First-principles data

PBEsol gives a CdMnS₂(100) slab (space group Pmn2₁) (4.1 Å thick) an electron affinity of 4.03 eV.